Computed values

Sn₃Ge₃N₈ (#5) by PET-OMAD-S (machine-learned potential) (remark: without LO-TO splitting) -> ω_max(Γ) 791 1/cm
LiBiSn₂O₆ (#123) by PBE -> volume 13.4 Å3/atom
PtCoNi₂ (#160) by PBE -> Drude plasma frequency for light polarized along c 5.029 eV, product of resistivity and electron mean free path, averaged over directions 5.907 10⁻¹⁶ Ω m², (ρλ)_ab 4.998 10⁻¹⁶ Ω m², ρ0λ along c 9.284 10⁻¹⁶ Ω m²
NaMg₄LaBi₄ (#10) by r²SCAN -> directionally averaged hole effective mass (harmonic mean) 0.206 mₑ